Calculations on an isolated sheet of ordered GaTe<sub>0.5</sub>Se<sub>0.5</sub> in P-3m1, #164 (3 layers) with optB86b-vdW (remark: doubtful) yield an ionization energy of 5.0 eV.

With DFT (LDA), we obtain for P substituting for Se in TiSnS3Se in P3m1 (1 in 4) (remark: doubtful: it includes the strain energy of another functional's geometry) a substitution energy of 1.7 eV.

Calculations on Ba3TiMoO8 in R3m with DFT-PBE yield a formation energy of -2.8 eV/atom.

With DFT-PBE, we obtain for the (100) face of ScCu<sub>3</sub> in I4/mmm, #139 (7.9 Å film) a computed band gap of 0.0 eV.